First-principles data

- BiWO4F (C2/m, No. 12): r2SCAN+SOC valence spin splitting 0.00 meV, valence spin splitting coefficient α 0.00 eV Å, conduction spin splitting 0.00 meV, conduction spin splitting coefficient α 0.00 eV Å
- BaAuScS3 (P21/m, No. 11): r2SCAN+SOC valence spin splitting 0.00 meV, valence spin splitting coefficient α 0.00 eV Å, conduction spin splitting 0.00 meV, conduction spin splitting coefficient α 0.00 eV Å
- Sr3AsN (C2/m, No. 12): r2SCAN+SOC valence spin splitting 0.00 meV, valence spin splitting coefficient α 0.00 eV Å, conduction spin splitting 0.00 meV, conduction spin splitting coefficient α 0.00 eV Å
- BaSr2Ge3O9 (P-1, No. 2): r2SCAN+SOC valence spin splitting 0.00 meV, valence spin splitting coefficient α 0.00 eV Å, conduction spin splitting 0.00 meV, conduction spin splitting coefficient α 0.00 eV Å